DFT results

| Formula | Case | Theory | Remark | Result |
|---|---|---|---|---|
| Cu2O(100) with 5.6 bridging OH per nm² (a model of copper's native oxide) | reaction WCl5 → WCl4* + Cl* (with one of the surface's O pulled off it and onto the W, so that the unit has no bond to the surface), 1.43 nm² cell | r2SCAN+rVV10 | not checked against measurements; other bonds change too | final-state energy with products adsorbed, relative to reactants at infinite separation -2.34 eV |
| CH₃C(CH₂)NH₂* → CH₂C(CH₂)NH₂* + H* on the Si-terminated CoSi₂(111) surface | - | RPBE//rev-vdW-DF2 | not checked against measurements | reaction energy with each species adsorbed separately 0.11 eV |
| non-crystalline ZrO₂ | reaction Zr-O + H2O → Zr-OH + H-O of one molecule with one Zr-O bond, for cleavage of one 2.01 Å bond selected for a low transition-state energy, where the attacked Zr has 7 O neighbors and the departing O has 2 Zr neighbors, with an Zr–O–Zr angle of 150° | rev-vdW-DF2 on r2SCAN+rVV10 geometries | the same calculation in r2SCAN+rVV10 missed its lab check on reaction energies; a learned potential made the glass; other bonds change too; the search is unsure in glasses with a metal; the molecule falls apart with next to no barrier; the attacked bond doesn't fully break | energy change on reaction, starting from the free gas and the gas-free glass (negative when favoured) -0.51 eV |
| otherwise adsorbate-free Si(111)-2×2 with adatoms | reaction H* + H* → H2(g) (recombinative desorption) at an adatom and the nearest rest atom (Ge-H and Ge-H), in-plane supercell area 1.54 nm² | rev-vdW-DF2//r2SCAN+rVV10 | not checked against measurements | ΔE_rxn (separated products) 0.51 eV; energy of reaction to the adsorbed products (desorption not included) 1.03 eV |
| a-HfO₂ slab with 6.7 surface OH per nm² | reaction Hf(OtBu)4 → Hf(OtBu)3* + OtBu* (Hf(OtBu)4 = tetrakis(tert-butoxo)hafnium), in-plane cell area 2.39 nm² | optB88-vdW//r2SCAN+rVV10 | not checked against measurements; one patch of a glass that a learned potential made | energy change from isolated reactants to adsorbed products, surface annealed -1.93 eV |
| methylated amorphous SiO₂ with 2.8 × 10¹⁴ Si-CH₃/cm² and 1.4 × 10¹⁴ OH/cm² (SiOCH model) | reaction OH* + AcOH → OAc* + H2O (AcOH = acetic acid), in-plane cell area 1.45 nm² | optB88-vdW//r2SCAN+rVV10 | not checked against measurements; one patch of a glass that a learned potential made; the slab may have a lower form | final-state energy with products adsorbed, relative to reactants at infinite separation -0.38 eV; ΔE, separated reactants → separated products 0.02 eV; desorption energy of the gaseous by-product 0.40 eV |
| surface reaction CHCCHCCCHCHO(ads) + O(ads) → CHCCHCCCHCO(ads) + OH(ads) on Ru(101̄1) | - | RPBE//rev-vdW-DF2 | not checked against measurements | reaction energy with each species adsorbed separately 0.05 eV |
| dissociation of adsorbed PH into adsorbed H and P on Al/Rh-terminated RhAl(110) | - | r2SCAN+rVV10//rev-vdW-DF2 | not checked against measurements | reaction energy with each species adsorbed separately -0.31 eV |
| *CCHCHCHCHO → *CCHCHCHCO + *H over Rh(211) | - | r2SCAN+rVV10//rev-vdW-DF2 | not checked against measurements; the slab's lower magnetic state isn't used | reaction energy with each species adsorbed separately -0.31 eV |
| the reaction AlH2(N(CH3)3)* → AlH(N(CH3)3)* + H* on Al-terminated Al3Ta(110) | - | RPBE//rev-vdW-DF2 | this method puts whole depositions too far uphill | reaction energy with each species adsorbed separately 0.61 eV |
| dissociation step *CH₂C → *CH₂ + *C on the Si-terminated (101̄2) facet of NbSi₂ | - | r2SCAN+rVV10//rev-vdW-DF2 | not checked against measurements | reaction energy with each species adsorbed separately 0.36 eV |
| surface reaction C₂H₅(ads) + O(ads) → C₂H₄(ads) + OH(ads) on Pt(111) | - | r2SCAN+rVV10//rev-vdW-DF2 | not checked against measurements | reaction energy with each species adsorbed separately -0.26 eV |
| dissociation of adsorbed PF into adsorbed F and P on Co/Si-terminated CoSi(100) | - | r2SCAN+rVV10//rev-vdW-DF2 | not checked against measurements; the slab's lower magnetic state isn't used | reaction energy with each species adsorbed separately -1.24 eV |
| elementary step SiI₃N(CH₃)₂* → SiI₂N(CH₃)₂* + I* on the Si-terminated (210) surface of TiSi (cell with b < c < a) | - | RPBE//rev-vdW-DF2 | not checked against measurements | reaction energy with each species adsorbed separately -1.33 eV |
| hydrogen transfer to the surface (SiH₂I₂* → SiHI₂* + H*) on tetragonal MoSi₂(112) with Si termination and an initial Si adatom density of 16.9 nm⁻² | slab cell with a surface area of 1.24 nm² | optB88-vdW//rev-vdW-DF2 | not checked against measurements; the surface itself rearranges; the layer rearranges into a lower form than its reference; the layer has a lower arrangement that the search missed | reaction energy with each species adsorbed separately -1.36 eV |
| surface reaction CoCl₂(ads) + Zn(ads) → CoCl(ads) + ZnCl(ads) on Co(0001) | - | optB88-vdW//rev-vdW-DF2 | this method puts whole depositions too far uphill | reaction energy with each species adsorbed separately 0.32 eV |
| β-Si₃N₄(0001) with surface group densities of 6.0 nm⁻² (OH) and 6.0 nm⁻² (NH) | reaction N-H* + HfI4 → N-HfI3* + HI, in-plane cell area 1.50 nm² | HSE06-D3(BJ)//r2SCAN+rVV10 | not checked against measurements; other bonds change too; the slab has a lower form | final-state energy with products adsorbed, relative to reactants at infinite separation -0.42 eV; ΔE, separated reactants → separated products 0.05 eV; desorption energy of the gaseous by-product 0.47 eV |
| *C₂H₆ → *C₂H₅ + *H on the Al/Sc-terminated Al₃Sc(111) facet | - | r2SCAN+rVV10//rev-vdW-DF2 | not checked against measurements | reaction energy with each species adsorbed separately 0.01 eV |
| *CCHCHO → *CCHCO + *H over Ir(111) | - | RPBE//rev-vdW-DF2 | not checked against measurements | reaction energy with each species adsorbed separately -0.16 eV |
| the reaction HF* → F* + H* on Al-terminated Al3Ti(110) | - | optB88-vdW//rev-vdW-DF2 | not checked against measurements | reaction energy with each species adsorbed separately -1.47 eV |
| the reaction CH3CH2OH* → CH3CHOH* + H* on Cu(111) | - | optB88-vdW//rev-vdW-DF2 | not checked against measurements | reaction energy with each species adsorbed separately 0.97 eV |
| scission of SiH₃I* into SiH₂I* and H* on the (011) face of IrSi terminated by Si (axes b < a < c) | - | RPBE//rev-vdW-DF2 | not checked against measurements | reaction energy with each species adsorbed separately -1.54 eV |
| reaction Al(N(CH3)2)(CH3)* → Al(CH3)* + N(CH3)2* on Mo(110) | - | rev-vdW-DF2 | this method puts whole depositions too far uphill | reaction energy with each species adsorbed separately -0.22 eV |
| the reaction SiH3N(CH3)2* → SiH2N(CH3)2* + H* on Si-terminated C49-TiSi2(021) (axes a < c < b) | - | RPBE//rev-vdW-DF2 | not checked against measurements; the surface itself rearranges | reaction energy with each species adsorbed separately -0.32 eV |